DFT results

PET-MAD-S 1.6 (machine-learned potential) run on orthorhombic InScY2N4 (space group No. 47) finished: shear modulus (Hill average) = 117.2 GPa, Young's modulus (Hill average) = 286.2 GPa, Poisson's ratio (Hill average) = 0.221, longitudinal speed of sound in a polycrystal = 7.334 km/s, transverse speed of sound in a polycrystal = 4.388 km/s, elastic Debye temperature = 608.3 K
LDA run on CdInAsTe (space group R3m) finished: shear modulus (Hill average) = 20.09 GPa, Young's modulus (Hill average) = 53.71 GPa, elastic constant C11 = 84.41 GPa, elastic constant C12 = 39.78 GPa, elastic constant C13 = 37.25 GPa, elastic constant C33 = 96.68 GPa
MACE-MPA-0 (machine-learned potential) run on cubic dicobalt silicide (Co2Si) (space group No. 225) finished: shear modulus (Hill average) = 58.55 GPa, Young's modulus (Hill average) = 159.5 GPa, elastic constant C11 = 283.7 GPa, elastic constant C12 = 148.2 GPa, elastic constant C44 = 53.10 GPa, Poisson's ratio (Hill average) = 0.362 [lab value: Co2Si (Pnma): Young's modulus 150 GPa]
PBEsol run on K2CdTiO4 (space group I-4) finished: shear modulus (Hill average) = 12.53 GPa, Young's modulus (Hill average) = 34.31 GPa, elastic constant C11 = 98.61 GPa, elastic constant C12 = 36.03 GPa, elastic constant C13 = 46.39 GPa
PBEsol run on CsK5P2 (space group P3m1) finished: shear modulus (Hill average) = 5.85 GPa, Young's modulus (Hill average) = 15.54 GPa, elastic constant C11 = 23.80 GPa, elastic constant C12 = 14.84 GPa, elastic constant C13 = 6.89 GPa
PET-OMat-S (machine-learned potential) run on tetragonal CuTiMn (space group No. 129) finished: shear modulus (Hill average) = 42.28 GPa, Young's modulus (Hill average) = 112.4 GPa, elastic constant C11 = 146.3 GPa, elastic constant C12 = 72.00 GPa, elastic constant C13 = 106.0 GPa, elastic constant C33 = 128.3 GPa
SevenNet-0 (machine-learned potential) run on rhombohedral Ag6SeO6 (space group No. 148) (remark: doubtful: it relaxed to a cell whose proportions differ from the given one's by over 8%) finished: shear modulus (Hill average) = 8.97 GPa, Young's modulus (Hill average) = 25.62 GPa, elastic constant C11 = 66.84 GPa, elastic constant C12 = 48.89 GPa, elastic constant C13 = 58.81 GPa, elastic constant C33 = 67.89 GPa
PET-OMAD-S (machine-learned potential) run on trigonal Zn2BaP2 (space group No. 164) finished: shear modulus (Hill average) = 39.83 GPa, Young's modulus (Hill average) = 98.50 GPa, elastic constant C11 = 120.7 GPa, elastic constant C12 = 25.53 GPa, elastic constant C13 = 36.58 GPa, elastic constant C33 = 122.7 GPa